{"compound": "low-density amorphous InGaZnO₄ (4.75 g/cm³)", "system": "O atom (neighbours Ga at 1.82 Å (which has 4 O), Zn at 1.97 Å (4 O), Zn at 2.03 Å (4 O); H at 2.29 Å; 2.29 Å from the defect) at an O vacancy holding one H (charge -1; as H on metal; the missing O was bonded to 3 In; nearest metals In at 1.6 Å, In at 1.9 Å, In at 2.1 Å, Zn at 3.0 Å and Zn at 3.3 Å)", "method": "HSE06 on r²SCAN geometries", "remark": "such values missed their lab check; a learned potential made the glass; it may ionize in a larger cell; metals trap two of the electrons, and in HSE06 such forms are almost never as stable as charge +1; the sign means little, as η is near 1", "NQCC C_Q for ¹⁷O [MHz]": 5.28, "quadrupole asymmetry parameter η": 0.90}